Within HISS, the AgAsO₃(1 1 0) surface [C2/m] (4.1 Å film) is found to have a calculated smallest direct gap of 3.962 eV.